Computed values

Q: What does PBE give for tetragonal Al₃Sn₃Zr₂ (space group P4̄m2, no. 115)?
A: The volume per atom is 20.7 Å³/atom.

Q: What does PET-OMAD-S+D3(BJ) (machine-learned potential) give for ZrI4 (space group C2/c) (-1.5% biaxial strain in the (001) plane)?
A: The strain energy Es is 1.973 meV atom⁻¹ and the average in-plane normal stress (+ tensile, − compressive) is -0.651 GPa.